Computed values

Crystal  Symmetry  Method  Calculated excess of the least direct gap over the band gap by DD-RSH-CAM [eV]
NbPO5  C2221  DD-RSH-CAM with spin-orbit coupling  0.03
MgSiO3  Fddd  DD-RSH-CAM  0.00
P2O5  C2  DD-RSH-CAM  0.05
InVO4-V  -  DD-RSH-CAM with spin-orbit coupling  0.00
Li11TiP5  Cm, no. 8  DD-RSH-CAM  0.35
orthorhombic BaSi2  -  DD-RSH-CAM with spin-orbit coupling  0.12
Nowotny–Juza LiZnP  -  DD-RSH-CAM with spin-orbit coupling  0.79
MgAl2(CN2)4  R-3m, no. 166  DD-RSH-CAM  0.10